## amorphous Ga-Zn oxide (Ga:Zn = 5:1), O atom (bonded to 3 Ga; 3.35 Å from the defect) at interstitial H (charge -1; as a hydroxyl; nearest metals Ga at 2.3 Å, Ga at 2.3 Å, Zn at 3.0 Å, Ga at 3.0 Å and Ga at 3.1 Å)
r2SCAN results
remark: not checked against measurements; a learned potential made the glass; the structure isn't a minimum in HSE06; metals trap two of the electrons; without the cell's charged background, about 0.2 eV higher per unit of positive charge; with the core hole its sign may differ
initial-state O 1s core-level binding energy shift relative to the O average in the defect-free film: -0.61 eV
defect-induced initial-state shift in the O 1s binding energy of the same atom: -0.25 eV

## hydroxylated (111) surface of bixbyite-type Y2O3, bearing 3.1 bridging OH groups per square nanometre, reaction O-Y(MeCp)2* + H2O → O-Y(MeCp)(OH)* + MeCpH (co-reactant's ligand exchange; following O-H* + Y(MeCp)3 → O-Y(MeCp)2* + MeCpH; the grafted Y is bonded to one O and one OH of the surface), lateral cell area of 1.94 nm²
rev-vdW-DF2//r²SCAN+rVV10 results
remark: r2SCAN+rVV10 missed its lab check on barriers; the barrier may be largely the molecule's release from another site
barrier height referenced to the adsorbed state: 0.95 eV
ΔETS with reactants at infinite separation as reference: -0.01 eV
Ea,rev (from adsorbed products): 0.24 eV

## Si0.5Ge0.5(100)-(2×1) with the dangling bond of every dimer atom saturated by one Cl, O atom (in Cl2MoO2; bonded to Mo) of reacted MoO2Cl2 (turned into Cl3MoO2 (with Cl from the slab, on Si)), at a coverage of 0.82/nm²
PBEsol ΔSCF on r²SCAN+rVV10 geometries results
remark: not checked against measurements; one random arrangement of the alloy; other products may be lower; less sure, as electrons probably drifted into a level that the hole pulls down
chemical shift ΔEb of the oxygen 1s binding energy relative to oxygen bonded to molybdenum in MoO2Cl2 vapour: -1.66 eV

## HBr on the SrO-terminated, hydroxylated tetragonal SrTiO3(001) surface (3.3 nm⁻² OH bridging two Sr atoms, 3.3 nm⁻² lattice OH), molecularly adsorbed at 0.83 per nm²
rev-vdW-DF2//r²SCAN+rVV10 results
remark: not checked against measurements; the real surface's reconstruction is left out; the surface is metastable, as it has a lower form; at best metastable, as a reacted form is lower in r2SCAN+rVV10
electronic adsorption energy ΔE_ads, exothermic negative: -0.33 eV